Relaxed structures from a DFT study of H on N's site at the threading mixed (a+c) dislocation in AlN (P63mc)

They can include metastable forms and reference structures, such as a clean host or a free molecule. Learned potentials proposed many of the starting structures, and made any amorphous part.

The defect in the dipole's cell (Al336HN335), relaxed in r2SCAN:
672
Lattice="18.421 -18.8895 1.8583 18.7425 18.8895 -2.6399 0 0 9.9566" pbc="T T T"
N 22.889 11.658 -1.555
N 16.705 11.746 -1.479
Al 27.488 7.236 -1.413
N 19.826 11.7 -1.435
N 15.293 14.51 -1.377
Al 25.934 9.856 -1.275
N 18.458 14.423 -1.259
N 21.548 14.378 -1.291
Al 24.434 7.21 -1.084
Al 13.503 9.947 -1.148
Al 26.07 4.581 -1.046
Al 15.115 7.206 -0.998
Al 22.872 9.874 -1.006
Al 24.456 12.522 -1.027
N 20.379 17.098 -0.986
N 17.293 17.156 -0.981
Al 18.261 7.216 -0.886
Al 21.368 7.203 -0.913
Al 16.655 9.924 -0.945
Al 19.785 9.898 -0.898
Al 15.138 12.662 -0.942
Al 27.894 2.034 -0.768
Al 16.839 4.516 -0.795
Al 19.962 4.519 -0.767
Al 23.039 4.52 -0.841
Al 18.296 12.604 -0.804
Al 21.401 12.572 -0.831
Al 34.485 0.985 -0.656
Al 31.405 1.253 -0.681
Al 24.851 1.85 -0.669
Al 18.687 1.818 -0.574
Al 21.774 1.818 -0.597
Al 16.945 15.337 -0.615
Al 20.059 15.285 -0.587
Al 29.577 -0.483 -0.518
Al 23.595 -0.881 -0.372
Al 26.667 -0.8 -0.377
N 31.876 4.68 -0.309
Al 18.893 18.01 -0.286
Al 25.465 -3.562 -0.096
Al 9.439 0.451 -0.071
Al 33.419 3.71 -0.102
N 30.39 -4.28 -0.012
N 7.1 4.415 -0.012
Al 28.655 -3.453 0.126
Al 6.549 0.775 0.051
Al 3.49 0.864 0.056
Al 27.2 -6.239 0.196
Al 13.178 -3.679 0.236
N 28.984 4.644 0.325
N 8.845 7.104 0.307
Al 5.434 3.532 0.387
N 10.379 4.272 0.484
N 27.44 7.251 0.467
N 10.413 9.923 0.465
Al 30.363 -6.122 0.554
N 8.712 -4.667 0.627
Al 8.624 3.433 0.604
N 25.895 9.882 0.609
Al 11.762 -6.37 0.706
Al 30.557 3.876 0.723
Al 7.207 6.208 0.705
N 11.971 7.12 0.658
N 7.167 -7.276 0.785
N 26.056 4.56 0.835
N 24.415 7.212 0.803
N 13.524 9.95 0.769
N 32.628 -1.583 0.894
Al 29.02 6.402 0.883
N 15.13 7.195 0.915
N 22.849 9.889 0.885
N 24.408 12.561 0.86
Al 10.25 -9.02 0.972
Al 10.266 -3.876 0.994
N 13.683 4.412 0.968
Al 10.37 6.126 1.047
N 18.271 7.209 1.018
N 21.367 7.201 0.982
Al 27.47 9.008 1.036
N 16.665 9.927 0.962
N 19.778 9.906 1.002
N 15.156 12.676 0.968
Al 32.224 -3.406 1.089
N 27.942 1.956 1.115
N 16.86 4.495 1.113
N 19.979 4.505 1.133
N 23.048 4.507 1.051
N 18.284 12.622 1.098
N 21.369 12.597 1.065
Al 8.739 -6.415 1.197
N 5.814 -4.576 1.159
N 34.494 1.035 1.25
N 31.426 1.39 1.216
N 24.878 1.823 1.23
Al 11.943 8.976 1.202
N 12.505 1.611 1.333
N 15.612 1.762 1.319
N 18.709 1.8 1.329
N 21.798 1.801 1.304
Al 25.984 6.347 1.306
N 20.01 15.319 1.313
N 16.905 15.359 1.29
N 29.554 -0.525 1.353
Al 27.626 3.747 1.389
Al 13.561 6.259 1.422
Al 24.407 8.986 1.367
Al 13.521 11.788 1.363
N 7.79 -1.969 1.495
N 20.534 -0.909 1.541
N 23.616 -0.901 1.527
N 26.675 -0.836 1.516
Al 12.166 3.439 1.545
Al 22.93 6.306 1.543
Al 15.079 9.025 1.461
Al 21.331 8.99 1.55
Al 22.906 11.653 1.534
N 4.719 -1.837 1.598
N 11.322 -1.33 1.635
N 14.358 -0.995 1.639
N 17.447 -0.919 1.575
Al 34.255 -0.798 1.592
Al 24.62 3.633 1.643
Al 16.718 6.315 1.599
Al 19.841 6.312 1.635
Al 18.222 9.014 1.58
Al 16.691 11.729 1.59
Al 19.825 11.689 1.644
N 18.848 18.05 1.612
N 22.331 -14.393 1.711
N 19.21 -14.337 1.719
Al 7.375 -3.75 1.722
N 22.355 -3.618 1.744
Al 31.316 -0.505 1.744
Al 15.327 3.582 1.721
Al 15.26 14.46 1.684
N 19.253 -3.614 1.765
N 25.488 -3.592 1.812
N 9.414 0.483 1.792
Al 18.456 3.613 1.779
Al 21.554 3.611 1.756
N 33.392 3.787 1.769
Al 18.435 14.394 1.814
Al 21.534 14.356 1.792
Al 18.833 -17.981 1.936
N 16.157 -14.266 1.876
N 20.977 -11.706 1.917
N 24.095 -11.737 1.934
N 22.539 -9.027 1.906
N 20.945 -6.312 1.886
N 24.072 -6.322 1.922
N 16.179 -3.633 1.87
N 6.557 0.816 1.941
Al 23.382 0.918 1.945
Al 26.482 0.998 1.883
Al 29.582 1.39 1.912
N 17.85 -11.632 1.975
N 19.425 -8.956 2.008
N 17.845 -6.302 1.97
Al 4.384 -3.646 1.972
N 28.675 -3.468 2.024
Al 14.132 0.834 2.014
N 3.509 0.894 1.955
Al 17.204 0.897 1.996
Al 20.29 0.906 1.981
Al 33.039 2.006 2.022
N 16.336 -8.973 2.134
N 25.7 -9.023 2.062
N 27.225 -6.255 2.106
N 13.153 -3.757 2.103
Al 17.276 17.12 2.093
Al 20.354 17.071 2.09
Al 20.734 -15.297 2.208
N 14.773 -11.604 2.239
N 14.776 -6.336 2.187
Al 19.027 -1.802 2.217
Al 22.113 -1.8 2.192
Al 25.205 -1.761 2.207
Al 28.3 -1.623 2.208
Al 11.173 0.522 2.179
Al 17.665 -15.257 2.284
Al 15.954 -1.823 2.288
Al 9.486 -1.49 2.333
Al 6.338 -1.02 2.275
Al 3.233 -0.927 2.327
N 5.456 3.571 2.296
Al 22.502 -12.631 2.441
N 13.261 -8.969 2.445
Al 20.826 -4.502 2.386
Al 23.946 -4.496 2.41
Al 12.902 -1.966 2.397
Al 19.384 -12.578 2.455
Al 20.978 -9.907 2.519
Al 24.109 -9.933 2.548
Al 22.509 -7.212 2.489
N 30.411 -6.129 2.477
Al 17.745 -4.501 2.462
N 8.638 3.436 2.494
N 30.42 3.71 2.494
Al 16.328 -12.529 2.627
Al 17.895 -9.87 2.633
Al 19.408 -7.177 2.55
Al 25.657 -7.191 2.607
N 11.712 -6.34 2.585
Al 27.126 -4.407 2.56
Al 8.19 1.592 2.649
N 7.233 6.227 2.615
N 11.73 -11.597 2.663
Al 16.344 -7.195 2.695
Al 14.72 -4.547 2.657
Al 5.108 1.741 2.653
Al 2.025 1.8 2.651
Al 27.254 -9.943 2.755
N 10.142 -3.659 2.765
Al 31.964 4.61 2.804
N 28.961 6.364 2.763
Al 14.834 -9.854 2.873
N 10.202 -8.995 2.853
Al 28.806 -7.114 2.87
N 27.423 8.982 2.92
Al 13.303 -12.481 3.033
Al 13.294 -7.205 3.008
N 32.169 -3.429 2.968
Al 7.102 4.375 3.05
N 10.425 6.127 2.97
N 8.685 -6.362 3.076
Al 11.702 -4.551 3.1
Al 30.432 -4.293 3.074
N 11.978 8.964 3.118
N 25.93 6.314 3.192
Al 11.786 -9.854 3.261
N 27.527 3.673 3.254
N 13.588 6.244 3.332
N 24.369 8.968 3.255
N 13.546 11.795 3.28
Al 10.26 -7.248 3.446
N 12.147 3.45 3.437
Al 29.095 4.62 3.442
N 22.89 6.281 3.438
Al 8.815 7.091 3.369
N 15.096 9.022 3.372
N 21.312 8.984 3.446
N 22.889 11.658 3.424
N 34.22 -0.763 3.484
N 24.555 3.592 3.535
N 16.713 6.301 3.504
N 19.817 6.295 3.535
N 18.22 9.013 3.483
Al 10.387 9.917 3.527
N 16.705 11.746 3.499
N 19.826 11.7 3.543
N 7.277 -3.665 3.588
N 31.296 -0.521 3.615
N 15.305 3.561 3.628
Al 10.425 4.298 3.569
Al 27.489 7.237 3.566
N 15.293 14.51 3.601
Al 8.83 -4.625 3.744
N 18.422 3.587 3.683
N 21.507 3.579 3.655
Al 11.954 7.129 3.719
Al 25.936 9.856 3.703
N 18.458 14.422 3.719
N 21.548 14.378 3.688
N 18.849 -17.948 3.837
N 23.333 0.878 3.846
N 26.434 0.952 3.786
N 29.537 1.33 3.801
Al 13.502 9.947 3.831
Al 7.216 -7.258 3.882
N 4.318 -3.601 3.864
N 14.105 0.799 3.91
N 17.168 0.864 3.896
N 20.247 0.871 3.882
N 33.026 2.055 3.902
Al 26.07 4.582 3.933
Al 24.435 7.21 3.894
Al 32.63 -1.649 3.965
Al 13.66 4.454 4.029
Al 15.115 7.206 3.98
Al 16.655 9.924 4.033
Al 22.872 9.874 3.972
Al 24.457 12.522 3.951
Al 15.138 12.662 4.037
N 20.379 17.097 3.992
N 17.293 17.156 3.997
N 20.752 -15.271 4.11
N 18.986 -1.836 4.116
N 22.075 -1.834 4.094
N 25.173 -1.8 4.108
N 28.261 -1.684 4.103
N 11.155 0.554 4.055
Al 23.04 4.52 4.137
Al 18.261 7.216 4.092
Al 21.368 7.203 4.065
Al 19.785 9.898 4.081
Al 21.401 12.571 4.147
N 17.669 -15.226 4.179
N 15.913 -1.863 4.185
N 9.428 -1.383 4.236
N 6.28 -0.965 4.178
N 3.18 -0.882 4.227
Al 27.894 2.034 4.21
Al 16.839 4.516 4.183
Al 19.962 4.519 4.211
Al 18.296 12.603 4.174
N 22.503 -12.599 4.342
Al 5.827 -4.598 4.256
N 20.796 -4.527 4.287
N 23.931 -4.517 4.317
N 12.883 -2.021 4.277
Al 34.484 0.984 4.322
Al 31.404 1.254 4.298
Al 24.852 1.851 4.309
N 19.38 -12.559 4.351
N 20.99 -9.889 4.419
N 19.388 -7.199 4.446
N 22.508 -7.217 4.396
N 17.706 -4.532 4.357
Al 12.506 1.676 4.403
Al 15.596 1.792 4.393
Al 18.687 1.819 4.405
Al 21.775 1.819 4.381
Al 16.945 15.336 4.363
Al 20.059 15.284 4.391
N 16.306 -12.507 4.516
N 17.883 -9.862 4.523
N 24.124 -9.923 4.458
N 25.668 -7.203 4.52
N 14.661 -4.582 4.541
N 27.125 -4.441 4.477
Al 29.577 -0.483 4.46
N 8.139 1.655 4.54
Al 17.365 -17.037 4.561
N 16.305 -7.205 4.582
Al 7.737 -2.043 4.594
Al 20.513 -0.891 4.618
Al 23.596 -0.879 4.606
Al 26.667 -0.8 4.601
N 1.98 1.84 4.551
N 5.065 1.79 4.553
N 27.282 -9.953 4.672
Al 4.688 -1.87 4.675
Al 11.292 -1.211 4.73
Al 14.344 -0.953 4.715
Al 17.431 -0.895 4.653
N 31.875 4.68 4.669
Al 18.893 18.008 4.692
Al 19.247 -14.376 4.799
Al 22.348 -14.42 4.791
N 14.798 -9.86 4.757
N 28.838 -7.133 4.789
Al 19.24 -3.597 4.843
Al 22.336 -3.599 4.818
N 13.256 -12.498 4.912
Al 20.959 -11.698 4.944
N 13.24 -7.232 4.892
Al 25.466 -3.561 4.881
Al 9.439 0.452 4.908
Al 33.419 3.712 4.878
Al 16.216 -14.304 4.969
Al 24.085 -11.748 5.006
Al 19.452 -8.987 5.048
Al 22.559 -9.012 5.002
Al 20.942 -6.301 4.965
Al 24.059 -6.302 4.992
N 11.62 -4.631 4.968
N 30.39 -4.281 4.966
Al 16.179 -3.607 4.956
Al 6.547 0.778 5.03
Al 3.49 0.864 5.035
N 7.097 4.416 4.965
Al 17.872 -11.656 5.054
N 11.74 -9.876 5.142
Al 25.685 -9.022 5.125
Al 17.852 -6.292 5.06
Al 28.655 -3.453 5.104
Al 16.362 -8.969 5.209
Al 27.199 -6.239 5.174
Al 13.179 -3.681 5.213
Al 14.83 -11.628 5.337
N 10.203 -7.278 5.325
Al 14.799 -6.317 5.28
N 28.985 4.644 5.304
N 8.842 7.104 5.287
Al 5.429 3.539 5.368
N 27.44 7.251 5.445
N 10.416 9.923 5.444
Al 13.31 -8.983 5.538
Al 30.362 -6.122 5.532
N 10.378 4.271 5.462
N 8.713 -4.668 5.605
Al 8.621 3.433 5.582
N 11.971 7.119 5.637
N 25.896 9.882 5.587
Al 11.766 -6.372 5.683
Al 30.557 3.876 5.703
Al 7.201 6.208 5.684
N 13.525 9.95 5.748
Al 11.79 -11.624 5.762
N 7.168 -7.276 5.763
N 26.056 4.56 5.813
N 24.415 7.211 5.781
N 24.408 12.56 5.838
Al 10.255 -9.02 5.95
N 32.628 -1.583 5.872
N 13.683 4.412 5.946
Al 29.02 6.403 5.861
N 15.13 7.195 5.893
N 16.665 9.927 5.94
N 22.849 9.889 5.864
N 15.156 12.676 5.946
Al 10.268 -3.879 5.971
N 23.048 4.507 6.03
Al 10.368 6.125 6.026
N 18.271 7.209 5.996
N 21.367 7.201 5.961
Al 27.47 9.008 6.014
N 19.778 9.906 5.98
N 21.369 12.597 6.043
N 5.814 -4.576 6.137
Al 32.224 -3.406 6.068
N 27.942 1.957 6.093
N 16.86 4.495 6.091
N 19.979 4.505 6.111
N 18.284 12.622 6.077
Al 8.741 -6.416 6.175
N 34.492 1.033 6.228
N 31.425 1.392 6.195
N 24.877 1.823 6.209
Al 11.944 8.976 6.18
N 29.555 -0.524 6.331
N 12.505 1.611 6.311
N 15.612 1.762 6.297
N 18.709 1.799 6.308
N 21.798 1.8 6.283
Al 25.984 6.348 6.284
Al 24.407 8.986 6.345
Al 13.521 11.788 6.342
N 20.01 15.319 6.292
N 16.906 15.359 6.268
Al 27.626 3.747 6.367
Al 13.561 6.259 6.4
Al 15.079 9.025 6.439
N 17.322 -16.996 6.459
N 7.79 -1.968 6.473
N 20.534 -0.911 6.519
N 23.615 -0.902 6.506
N 26.676 -0.835 6.495
Al 12.166 3.439 6.523
Al 22.93 6.306 6.521
Al 21.331 8.99 6.528
Al 22.906 11.653 6.512
N 4.719 -1.838 6.576
N 11.322 -1.329 6.613
N 14.359 -0.996 6.617
N 17.448 -0.921 6.554
Al 34.255 -0.799 6.57
Al 24.619 3.633 6.621
Al 16.718 6.315 6.577
Al 19.841 6.311 6.613
Al 18.222 9.014 6.558
Al 16.692 11.729 6.569
Al 19.825 11.689 6.622
N 18.848 18.05 6.59
N 22.322 -14.385 6.696
N 19.208 -14.348 6.688
Al 7.376 -3.75 6.7
N 19.253 -3.618 6.743
N 22.354 -3.621 6.724
Al 31.316 -0.505 6.722
Al 15.327 3.582 6.7
Al 21.554 3.61 6.734
N 33.395 3.791 6.749
Al 15.26 14.46 6.663
N 16.182 -3.636 6.85
N 25.49 -3.589 6.79
N 9.413 0.484 6.77
Al 18.456 3.613 6.758
Al 18.435 14.394 6.792
Al 21.534 14.356 6.771
Al 18.832 -17.981 6.913
N 16.156 -14.262 6.856
N 20.94 -11.679 6.851
N 24.085 -11.733 6.916
N 17.839 -11.64 6.94
N 22.582 -9.006 6.906
N 20.948 -6.321 6.867
N 24.079 -6.315 6.898
N 6.555 0.82 6.92
N 3.51 0.891 6.933
Al 23.381 0.917 6.923
Al 26.482 0.999 6.861
Al 29.581 1.39 6.89
N 19.453 -9.004 6.963
N 25.709 -9.021 7.037
N 17.853 -6.314 6.956
Al 4.385 -3.646 6.95
N 28.676 -3.467 7.002
Al 14.132 0.834 6.992
Al 17.204 0.896 6.975
Al 20.29 0.905 6.959
Al 33.04 2.009 7
N 16.329 -8.966 7.087
N 27.228 -6.254 7.084
N 13.154 -3.756 7.08
Al 17.276 17.12 7.071
Al 20.354 17.071 7.068
Al 20.73 -15.302 7.188
N 14.775 -11.604 7.223
N 14.777 -6.336 7.164
Al 19.027 -1.805 7.195
Al 22.112 -1.801 7.172
Al 25.206 -1.759 7.185
Al 28.3 -1.623 7.186
Al 11.173 0.523 7.157
Al 17.662 -15.26 7.262
Al 15.955 -1.825 7.267
Al 9.487 -1.491 7.311
Al 6.337 -1.018 7.253
Al 3.234 -0.929 7.305
N 5.448 3.582 7.275
Al 19.373 -12.591 7.407
Al 22.474 -12.612 7.413
N 13.263 -8.969 7.421
Al 17.749 -4.509 7.442
Al 20.824 -4.509 7.367
Al 23.948 -4.493 7.388
Al 12.903 -1.966 7.375
Al 21.033 -9.896 7.482
Al 24.128 -9.93 7.534
Al 19.416 -7.209 7.521
Al 22.522 -7.2 7.474
N 30.412 -6.128 7.455
Al 27.127 -4.406 7.539
N 8.634 3.437 7.471
N 30.421 3.712 7.474
Al 16.329 -12.528 7.627
N 11.729 -11.597 7.641
Al 17.881 -9.871 7.578
Al 25.66 -7.19 7.584
N 11.713 -6.34 7.562
Al 14.72 -4.548 7.634
Al 8.19 1.593 7.628
Al 5.104 1.746 7.631
Al 2.025 1.793 7.631
N 7.223 6.228 7.592
Al 27.258 -9.942 7.734
Al 16.342 -7.2 7.674
N 10.142 -3.659 7.742
N 28.961 6.364 7.742
N 10.204 -8.995 7.83
Al 28.808 -7.114 7.848
Al 31.966 4.612 7.782
Al 14.838 -9.849 7.853
N 32.169 -3.429 7.947
N 10.422 6.127 7.948
N 27.42 8.982 7.898
Al 13.302 -12.481 8.012
Al 13.294 -7.206 7.986
Al 7.099 4.377 8.029
N 8.686 -6.362 8.054
Al 11.703 -4.551 8.078
Al 30.433 -4.292 8.053
N 11.979 8.964 8.097
Al 11.787 -9.853 8.239
N 27.527 3.673 8.233
N 25.93 6.314 8.171
N 24.368 8.968 8.234
N 13.588 6.244 8.311
Al 8.811 7.091 8.346
N 13.547 11.795 8.259
Al 10.261 -7.248 8.424
N 12.146 3.45 8.415
Al 29.095 4.62 8.42
N 22.89 6.281 8.416
N 15.096 9.022 8.35
N 21.311 8.984 8.424
N 34.22 -0.763 8.462
N 24.555 3.591 8.513
Al 10.425 4.299 8.548
N 16.713 6.301 8.483
N 19.817 6.294 8.513
N 18.22 9.013 8.462
Al 10.389 9.917 8.506
N 7.278 -3.666 8.566
N 31.296 -0.521 8.593
N 15.305 3.561 8.606
N 21.506 3.578 8.633
Al 8.831 -4.625 8.722
N 18.422 3.587 8.661
Al 11.953 7.129 8.697
N 18.848 -17.951 8.815
N 4.318 -3.601 8.842
N 23.332 0.877 8.825
N 26.433 0.952 8.764
N 29.537 1.33 8.779
Al 7.216 -7.258 8.86
Al 32.63 -1.649 8.943
N 14.106 0.799 8.888
N 17.168 0.863 8.874
N 20.246 0.87 8.86
N 33.026 2.055 8.88
N 11.155 0.554 9.033
Al 13.66 4.454 9.007
N 20.751 -15.283 9.09
N 18.986 -1.84 9.095
N 22.073 -1.838 9.073
N 25.172 -1.8 9.087
N 28.261 -1.683 9.081
N 17.663 -15.237 9.157
Al 5.828 -4.598 9.234
N 15.914 -1.864 9.163
N 9.429 -1.384 9.214
N 6.28 -0.966 9.155
N 3.18 -0.882 9.206
N 19.369 -12.617 9.276
N 22.461 -12.567 9.318
N 17.709 -4.541 9.335
N 20.791 -4.541 9.267
N 23.931 -4.519 9.296
N 12.883 -2.02 9.254
N 24.141 -9.923 9.44
N 17.78 -9.828 9.442
N 19.392 -7.251 9.42
N 22.51 -7.213 9.376
Al 12.506 1.675 9.381
Al 15.596 1.792 9.371
Al 17.363 -17.042 9.541
N 16.33 -12.494 9.512
N 25.669 -7.202 9.498
N 14.658 -4.579 9.518
N 27.125 -4.44 9.455
N 8.14 1.655 9.519
N 1.98 1.841 9.531
N 5.067 1.786 9.53
N 16.291 -7.2 9.564
Al 7.738 -2.044 9.571
Al 17.431 -0.896 9.631
Al 20.513 -0.892 9.596
N 27.285 -9.952 9.651
N 14.773 -9.854 9.74
Al 4.688 -1.87 9.653
Al 11.292 -1.211 9.708
Al 14.345 -0.953 9.693
Al 19.24 -14.393 9.773
Al 22.335 -14.409 9.765
N 28.839 -7.132 9.767
Al 19.24 -3.601 9.822
Al 22.333 -3.605 9.796
Al 16.222 -14.295 9.947
N 13.259 -12.497 9.89
Al 22.557 -9.022 9.943
N 13.234 -7.23 9.871
Al 20.934 -6.32 9.945
N 11.618 -4.629 9.947
Al 16.18 -3.61 9.933
Al 20.881 -11.694 9.962
Al 24.071 -11.745 9.983
Al 17.934 -11.613 10.029
Al 17.851 -6.306 10.033
Al 24.062 -6.302 9.975
N 11.731 -9.877 10.121
Al 19.356 -9.045 10.073
Al 25.692 -9.019 10.109
Al 16.326 -8.961 10.198
Al 14.837 -11.625 10.309
H 19.703 -10.614 10.338
N 10.201 -7.278 10.304
Al 14.792 -6.311 10.26
Al 13.295 -8.981 10.519
Al 11.791 -11.624 10.74
N 17.324 -16.996 11.439
